{"formula": "Li2SrCrO4", "sg": "I-42m", "xc": "GGA-PBEsol", "softest optical mode frequency at q = 0 (negative if unstable) [cm-1]": 174.3}